First-principles data

Compound, Case, Method, Remark, Bond length S-O [Å], Bond length S-Cl [Å], Height above the adsorbate-free surface's top heavy atom [Å]
"Si(111) with a full monolayer of H, one bound to each top Si atom", "S atom (in ClOS; bonded to O and Cl) of reacted SOCl2 (split into ClOS (on Si) and Cl (on Si)), coverage 0.87 per nm²", r²SCAN+rVV10, other products may be lower, 1.65, 2.02, 3.2